DFT results

r2SCAN+rVV10 gives orthorhombic Bi₄Y₅Te (space group Immm) an energy of formation of -1.25 eV per atom. r2SCAN+rVV10 predicts that orthorhombic MgCaTe₂ (space group Pmmn) has an electrons per atom (filled shells, Te 5s) of 1.9, a band centre from the valence band top (filled shells, Te 5s) of -10.39 eV, an electrons per atom (filled shells, Te 5p) of 5.4 and a band centre from the valence band top (filled shells, Te 5p) of -1.94 eV.